Computed values

When Co1 In5 La1 [P4/mmm, #123] is calculated with PBEsol+DMFT at 600 K with a fixed double counting, paramagnetic, the DMFT bandgap E$_g$ in the PM phase is 0.0 eV, the m*/m$_{DFT}$ from DMFT is 1.2, the Sommerfeld parameter γ per f.u. in dynamical mean-field theory (DMFT) is 7.7 mJ/(mol K²), the maximum instantaneous local moment along a single axis (DMFT) is 1.42 μ_B and the largest PM-state long-lived site magnetic moment along one axis calculated with DMFT is 0.2 μ_B.
We ran DFT (PBE) on Au3 Cl1 Cs4 [Im$\bar{3}$m, #229] and found that its formation energy per atom is -0.72 eV/atom.
When orthorhombic CsAgCl$_2$ is calculated with DFT (PBEsol), the theoretical bandgap is 2.24 eV. As measured, CsAgCl2 (Cmcm) has an optical gap of 4.38 eV (powder, indirect, microcrystals grown with NaCl additive (Na/Ag = 0.5), Tauc plot).
We ran r2SCAN+rVV10 on Be1 Fe2 Ge3 Ti3 [Pmmn, #59] and found that its total magnetic moment per atom is 0.52 Bohr magnetons per atom.
When Er2 Sb2 Sn1 [P4/nmm, #129] is calculated with DFT (r2SCAN), the relative mass taken up as O$_2$ in the first step is 4.6 %.
When Au1 Gd1 La1 Ni1 [Amm2, #38] is calculated with DFT (r2SCAN), the mean atomic volume is 24.0 Å³ per atom.
When In3 O8 P2 [I$\bar{4}$3d, #220] is calculated with an optimally tuned hybrid with spin-orbit coupling, the theoretical bandgap is 5.81 eV.
We ran r2SCAN+U+V on spinel mercury chromium sulfide (element: Cr) and found that its mean U_LR (r2SCAN) is 5.74 eV and its average metal–ligand intersite Hubbard V from linear response (r2SCAN) is 0.33 eV.
We ran DFT (r2SCAN) on Pt1 Rh3 Si4 Y2 [P4mm, #99] and found that its mean atomic volume is 16.6 Å³ per atom.
When C1 Li7 Pr2 [P2$_1$/m, #11] is calculated with r2SCAN+rVV10, the formation energy per atom is -0.04 eV/atom.
We ran r2SCAN+U+rVV10 on Cl6 Co1 Pd1 Rb2 [P$\bar{3}$m1, #164] and found that its total magnetic moment per atom is 0.00 Bohr magnetons per atom.
We ran DFT (PBE) on Ba2Er2Se3S2 [Cmc21] and found that its formation energy per atom is -1.99 eV/atom.
When Be2 F1 Li1 O2 [Cmc2$_1$, #36] is calculated with hybrid DFT (HSE06), the theoretical bandgap is 8.50 eV.
We ran DFT (PBE) on alpha-KO2 [I4/mmm] and found that its total magnetic moment per atom is 0.33 Bohr magnetons per atom.
When Hf3 Ir2 Si3 [Cmcm, #63] is calculated with DFT (PBE), the mean atomic volume is 16.4 Å³ per atom.
When Be2 Ca1 O3 [Cmc2$_1$, #36] is calculated with DFT (r2SCAN), the density is 3.24 g/cm^3, the energy above the lowest-energy combination of other phases is 48 meV/atom and the cohesion energy is 6.04 eV/atom.
We ran DFT (PBE) on B1 potassium bromide and found that its formation energy per atom is -1.77 eV/atom. In experiments on it, the formation enthalpy is -93.7 kcal/mol (NaCl type, 298 K).
When cesium orthoborate (Cs$_3$BO$_3$) [Cmcm, #63] (no spin) is calculated with DFT (PBE), the theoretical bandgap is 2.13 eV.
When La2NbSiN5 [Cc] is calculated with DFT (r2SCAN), the total magnetic moment per atom is 0.00 Bohr magnetons per atom.
We ran hybrid DFT (HSE06) on Na1 O6 Os1 Sr2 [P2$_1$/c, #14] and found that its theoretical direct gap E$_g$^dir is 1.20 eV.
When strontium hexafluorophosphate (Sr(PF$_6$)$_2$) [P$\bar{4}$m2, #115] is calculated with r2SCAN+rVV10, the formation energy per atom is -3.15 eV/atom.
When Gd1 Pb1 Pd1 Rh3 [R3m, #160] is calculated with DFT (r2SCAN), the largest site-resolved magnetic moment is 7.07 μ_B, the saturation magnetization is 0.72 T, the absolute value of the spin polarization at E$_F$ is 22 % and the E(lowest non-FM order) − E(FM) is 2 meV per magnetic atom.
When Mo1 O4 P1 [P4$_1$22, #91] is calculated with r2SCAN+U, the theoretical direct gap E$_g$^dir is 3.87 eV.
When LiCu2AuF8 [P-1] is calculated with DFT (r2SCAN), the E(lowest non-FM order) − E(FM) is -43 meV per magnetic atom.
When Hg1 K1 Lu1 Te3 [Cmcm, #63] is calculated with DFT (r2SCAN), the mean atomic volume is 34.1 Å³ per atom.
When Br3 Ge1 Tl1 [Pnma, #62] is calculated with hybrid DFT (HSE06), the theoretical bandgap is 2.93 eV.
When LiBiS2 [R-3m] is calculated with HSE06+D3, the mean atomic volume is 19.9 Å³ per atom.
We ran r2SCAN+rVV10 on zinc hydroxyfluoride (Zn(OH)F) [Pnma, #62] and found that its density is 4.59 g/cm^3, its energy above the lowest-energy combination of other phases is 28 meV/atom and its cohesion energy is 3.76 eV/atom.
We ran r2SCAN+rVV10 on Gd1 Te6 Ti3 [C2/m, #12] and found that its formation energy per atom is -1.02 eV/atom.
We ran DFT (PBE) on P2 Ru2 Sr1 [I4/mmm, #139] and found that its density is 6.28 g/cm^3, its energy above the lowest-energy combination of other phases is -252 meV/atom, its cohesion energy is 5.35 eV/atom and its DOS at E$_F$ is 0.33 per eV per atom.
We ran DFT (r2SCAN) on Ni3Pt3Ge2Si [P-62m] (no spin) and found that its elastic shear modulus is 57 GPa and its elastic modulus is 157 GPa.
We ran DFT (PBE) on As3 U2 [P4/nmm, #129] and found that its density is 10.34 g/cm^3, its energy above the lowest-energy combination of other phases is 71 meV/atom, its cohesion energy is 4.95 eV/atom and its DOS at E$_F$ is 1.94 per eV per atom.